Formula, Case, Functional, Remark, Ground-state intrinsic atomic orbital (IAO) charge on the chlorine atom [e]
nitrided SiO2 on Si(001), added Cl atom (bonded to 1 Si at 2.00 Å; 5.1 Å into the amorphous SiO2 from the interface) at a Si dangling bond (backed by three O) with added Cl (charge 0; 5.7 Å into the amorphous SiO2 from the interface) in a stack, HSE06 hybrid DFT, one small model of the interface, -0.28